DFT results

| crystal | symmetry | system | functional | Bader charge of B (ground state) [e] | change in the Bader charge of B (from the perfect crystal) [e] |
|---|---|---|---|---|---|
| BN | F-43m | interstitial H, charge +1, atom: B with 1 H at 1.40 Å and 3 N at 1.46 to 1.51 Å, 1.4 Å from the defect | r²SCAN | 2.18 | -0.01 |